Computed values

Formula & Space group & System & Functional & Result \\
\hline
TiSrF$_5$ & C2/c, monoclinic & neutral point defect V$_{\mathrm{Ti}}$, 28-atom supercell, elemental reference states & DFT (r2SCAN) & formation energy 4.88 eV \\
In$_3$Pd$_2$Mg$_2$(100) & C2/m, monoclinic & film 4.6 angstroms in thickness & optB88-vdW & work function 3.70 eV \\
Hf$_5$CN$_4$ & C2/m, monoclinic & - & HSEsol & calculated band gap 0.00 eV \\
SnGaAu$_2$La & P4/nmm, tetragonal & - & r2SCAN+SOC & density of states within about 0.2 eV of the Fermi level 0.351 states/eV per atom \\
Zn$_4$Au$_3$Rh$_2$(11$\bar{2}$0) & P$\bar{3}$m1, trigonal & film 8.6 angstroms in thickness & vdW-DF3-opt1 & density of states within about 0.2 eV of the Fermi level 0.353 states/eV per atom \\
AlZr$_3$C & Cmcm, orthorhombic & point defect Na$_{\mathrm{Zr}}$ (15-fold site), site fraction 1/18 & r2SCAN+SOC & density of states within about 0.4 eV of the Fermi level 0.614 states/eV per atom \\
HgPbBaO$_2$Br$_2$(010) & Cm, monoclinic & film 8.2 angstroms in thickness & DFT (r2SCAN) & surface energy 0.35 J/m² \\
Ni$_2$PtMo(100) & I4/mmm, tetragonal & film 5.6 angstroms in thickness & DFT (r2SCAN) & work function 4.79 eV \\
Sn$_2$La$_6$NO & Fm$\bar{3}$m, cubic & point defect C$_{\mathrm{N}}$, site fraction 1/4 & hybrid DFT (HSE06) & substitution energy 2.29 eV \\
lanthanum platinum bismuthide(11$\bar{2}$0) & P6$_3$mc, hexagonal & film 4.7 angstroms in thickness & DFT (r2SCAN) & electron affinity 3.61 eV \\
Zn$_6$Ca$_2$Si$_3$ & P31m, trigonal & neutral point defect V$_{\mathrm{Zn}}$ (4-fold site), 33-atom supercell, elemental reference states & SevenNet-0 (machine-learned potential) & formation energy 0.74 eV \\
KRh2P2 & I4/mmm & (100) surface, 7.8 Å film & hybrid DFT (HSE06) & density of states within about 0.2 eV of the Fermi level 0.540 states/eV per atom \\